Crystal & Symmetry & Method & Result \\
\hline
monoclinic Ga2Pt8Ni & #12 & r²SCAN & gallium 4p occupation number per atom 2.2; DOS-weighted average of E − E_F over occupied Ga 4p states -4.94 eV \\
cubic Sn4Na15 & #220 & r²SCAN & C11 24.4 GPa; C12 12.1 GPa; C44 11.3 GPa \\
YAu8Al2 & C2/m & r²SCAN & average Bader charge of Y 1.89 e; average Bader charge of Au -0.70 e; average Bader charge of Al 1.87 e \\
monoclinic Pa2CaSr3P6 & #12 & r2SCAN+rVV10 shifted to the HSE06 gap & refractive index at 589 nm normal to the ab plane 3.60; refractive index n_a at 589 nm 4.34; n_b(589 nm) 4.42 \\
trigonal PtSrBa & #156 & r2SCAN+rVV10 & ε″ (interband, 0.5 eV) 32; ε″ (interband, 0.75 eV) 28; ε″ (interband, 1 eV) 21; ε″ (interband, 1.25 eV) 16; ε″ (interband, 1.5 eV) 12; ε″ (interband, 2 eV) 6.4 \\
orthorhombic ScNaP2S6 & #43 & r2SCAN+SOC & valence-band spin splitting 3 meV; spin splitting of the conduction band 0.00 meV \\
hexagonal InAuCa & #189 & r²SCAN & theoretical VBM–CBM gap 0.00 eV \\
orthorhombic Mo5Nb6Ge & #71 & r²SCAN & ε″ (interband, 3 eV) 24; ε″ (interband, 5 eV) 16 \\
trigonal PbAg2Rb3Cl9 & #164 & r2SCAN+rVV10 & V/N 28.2 Å³/atom \\
CuC10N3H9Cl2 & C2 & HSE & size of the largest magnetic moment inside any copper atomic sphere 0.69 Bohr magnetons \\
orthorhombic NaScB4H16 & #63 & r²SCAN & electron mass parallel to the a-axis 1.7 m0; electron effective mass along [010] 2.1 m0; c-axis electron effective mass 2.4 m0 \\
monoclinic C12H13BrO3 & #4 & r2SCAN+rVV10 & average electron effective mass 7.00 m0 \\
PdPtGa2 & P21 & r²SCAN & C11 253 GPa; C12 126 GPa; C13 123 GPa; C22 249 GPa; C23 124 GPa; C33 252 GPa \\
orthorhombic La2OSe2 & #36 & r2SCAN+SOC & valence-band spin splitting 0.00 meV; k-linear spin-splitting coefficient of the valence band 0.16 eV Å; spin splitting of the conduction band 0.00 meV \\
orthorhombic Al4RhMg & #51 & r²SCAN & Rh-4d N(E_F) per eV per Rh atom 0.23; Al-3p N(E_F) per eV per Al atom 0.19 \\
rhombohedral Bi2HgK4 & #166 & r2SCAN+rVV10 shifted to the HSE06 gap & theoretical absorption edge offset above E_g 0.53 eV; energy at which direct absorption first reaches 10 per micrometre 2.08 eV; absorption coefficient at 589 nm from direct transitions 12 per μm; ideal solar conversion efficiency of a 0.5 micron thick PV cell without phonon-assisted absorption 20.3 % \\
orthorhombic Pd4La2CaAs4 & #47 & r²SCAN & ε″ (interband, 0.5 eV) 13; ε″ (interband, 0.75 eV) 29; ε″ (interband, 1 eV) 23; ε″ (interband, 1.25 eV) 20; ε″ (interband, 1.5 eV) 19; ε″ (interband, 2 eV) 14 \\
monoclinic TiCuKBr6 & #5 & r2SCAN+rVV10 shifted to the HSE06 gap & n_b(589 nm) 2.80; refractive index at 589 nm at 3° to the c axis 2.35; principal refractive index at 589 nm (axis close to the bc-plane normal) 3.38 \\
orthorhombic GaAgCa3 & #63 & r²SCAN & average Bader charge of Ca 1.23 e; average Bader charge of Ag -1.79 e; average Bader charge of Ga -1.90 e \\
AgScP2O7 & C2 & r²SCAN & average Bader charge of Ag 0.74 e; average Bader charge of Sc 2.23 e; average Bader charge of P 3.89 e; average Bader charge of O -1.54 e \\
tetragonal Al7AgCa2 & #115 & r²SCAN & compression modulus 64 GPa \\
CaY & P3m1 & r²SCAN & enthalpy of formation 0.06 eV atom⁻¹ \\
orthorhombic PdV3 & #65 & r²SCAN & DOS at E_F 0.87 per eV per atom \\
Ruddlesden-Popper TiSr2O4 & #139 & r²SCAN & slope of E_g versus pressure 13.6 meV/GPa; theoretical bandgap volume deformation potential α_V -1.89 eV; theoretical a_V (lowest direct gap) -0.90 eV; K 139 GPa \\